Calculated properties

AMSET without the carriers' screening of phonons (r2SCAN's bands fitted to HSE06's, with spin-orbit coupling) run on NaAlAs4 (Pnma), temperature: 600, bands: hse06, carriers: electrons, doping: 19 finished: AMSET-calculated electron mobility μ_e at 600 K = 145 cm² V⁻¹ s⁻¹, AMSET-calculated n-type mobility at 600 K along the axis with the second-highest mobility = 154 cm² V⁻¹ s⁻¹, POP share of the total electron scattering rate at 600 K (pure crystal) = 91 %, electron POP scattering rate at 600 K (undoped crystal) = 57.9 per ps, electron mobility at n = 10¹⁹ cm⁻³ and 600 K (AMSET) = 116 cm² V⁻¹ s⁻¹, electrical conductivity σ calculated with AMSET for 10¹⁹ cm⁻³ electron doping at 600 K = 186 S/cm
r2SCANh run on PrNdW2N6 (No. 11) (remark: 4f levels left out) finished: theoretical VBM–CBM gap = 2.77 eV
r2SCAN+U run on MnPtO4 (No. 13) finished: theoretical min. direct gap = 0.61 eV
r2SCAN meta-GGA run on MgAl2TiN4 (No. 31) finished: K_0 = 177 GPa
HSE06 hybrid DFT run on Ca3Si2C2 (Cmmm) finished: formation energy = -0.30 eV/atom
r2SCAN+rVV10 run on MgZn5As4 (No. 70), treated as non-magnetic finished: ρ = 5.25 g/cm3, E_coh = 2.54 eV/atom
r2SCAN meta-GGA run on CaLaAgSeS2 (No. 62) finished: ρ = 5.07 g/cm3, E_compound − E_competing phases = 50 meV per atom, E_coh = 4.72 eV/atom
r2SCAN meta-GGA run on carborundum (SiC) (No. 173) finished: formation energy = -0.26 eV/atom [experiment: SiC (phase not stated): formation enthalpy = -65.3 kJ/mol (298 K)]
QSGW run on Tl2HgSnTe4 (No. 121) finished: theoretical VBM–CBM gap = 0.77 eV
r2SCAN+rVV10 run on La3RuN5 (No. 130), (100) face finished: E_surf = 1.28 J m⁻²
r2SCAN meta-GGA run on MgHf3N4 (No. 221) finished: formation energy = -1.83 eV/atom
r2SCAN+U run on CrThAsO6 (No. 163), (10-12) face finished: E_vac − E_VBM = 5.31 eV
r2SCAN+D4 run on SiOS (No. 19) finished: shear modulus = 29 GPa, Young modulus = 69 GPa
r2SCAN meta-GGA run on Zr3Ti2Rh3 (P63/mcm) (remark: the magnetic order is undecided) finished: maximum local magnetic moment = 0.37 μ_B, saturation magnetization = 0.09 T, magnitude of the spin polarisation of the Fermi-level density of states = 0.00 %, lowest energy among non-FM spin configurations, referenced to FM = 0.0 meV per magnetic atom
r2SCAN+rVV10 run on LiTlS2 (I-42d) finished: formation energy = -0.75 eV/atom
r2SCAN meta-GGA run on hexagonal Fe3Sn, (11-20) face finished: work function φ = 4.15 eV
r2SCAN with the coupling to phonons run on strontium disilicide (SrSi2) (No. 194), spin-orbit: if heavy finished: linear specific heat coefficient γ_el (r2SCAN, incl. any SOC correction) = 2.79 mJ/(mol K²)
Eliashberg theory (on r2SCAN's linear response, with PBEsol's spin-orbit correction) run on ZrTaTe6 (No. 6), spin-orbit: if heavy finished: ξ_clean (r²SCAN, incl. spin-orbit coupling correction, if any) = 2570 nm, electron–phonon coupling constant times mean square phonon energy (r2SCAN, including any spin–orbit correction) = 75 meV²
r2SCAN with the gap of HSE06, with independent particles run on tin(II) tungstate (SnWO4) (No. 15) finished: max. principal RI (λ = 450 nm) = 2.61
r2SCAN+rVV10 run on Ag2ZnSnTeS3 (Cm) finished: average volume per atom = 24.4 Å3/atom
r2SCANh, of the electrons alone, at long wavelengths run on Li2Hf(CN2)3 (No. 167) finished: refractive index anisotropy (Δn) = 0.681, index of refraction (n) = 2.002
r2SCAN meta-GGA run on BaCa4Ge2N6 (No. 12) finished: magnetic moment = 0.00 μB per atom
r2SCAN+rVV10 run on Se5S (C2/c) finished: formation energy = 0.04 eV/atom
r2SCAN meta-GGA run on Li2CdSiTe4 (No. 82) finished: theoretical VBM–CBM gap = 2.05 eV
r2SCAN meta-GGA run on Ag2HgSnS4 (No. 121), carriers: holes, per-atom: 0.1 finished: superconducting critical temperature T_c at a hole concentration of 0.1 per atom in r2SCAN = 0.4 K, anisotropic T_c at a doping of 0.1 holes per atom (r2SCAN) = 0.4 K, r2SCAN λ_ep at a hole doping of 0.1 h⁺/atom = 0.42, logarithmic average phonon frequency ω_log at 0.1 holes per atom in r2SCAN = 8.0 meV
OFR2 run on VCr (Fd-3m) finished: ρ = 7.11 g/cm3, N(E_F) = 0.98 per eV per atom
r2SCAN+rVV10 run on CdIn4Al2As4Se4 (No. 119) finished: ρ = 5.02 g/cm3, E_compound − E_competing phases = 79 meV per atom, E_coh = 3.39 eV/atom
r2SCAN+rVV10 run on Bi3SbS6 (No. 4) finished: shear modulus = 15 GPa, Young modulus = 38 GPa
r2SCAN meta-GGA run on ferroelectric lithium metaniobate finished: high-frequency dielectric constant ε_∞ = 4.90, frequency of the softest optical mode at the Brillouin-zone center = 156 1/cm, highest Γ-point phonon frequency including LO–TO splitting = 889 1/cm, mean polar phonon frequency = 201 1/cm [experiment: electronic permittivity = 4.5 (single crystal, at 1060 nm, square of refractive index at 1.06 um)]
r2SCAN meta-GGA run on InZr2TaO8 (No. 2) finished: theoretical VBM–CBM gap = 3.59 eV
r2SCAN+U+rVV10 run on Mg3NiO4 (No. 139) finished: theoretical VBM–CBM gap = 3.99 eV
HSE06 hybrid DFT run on BeSiO3 (Aem2), temperature: 300, grain: 20 finished: HSE06 κ_ph(300 K) along the crystallographic c axis from the Peierls–Boltzmann equation = 43.51 W/(m·K)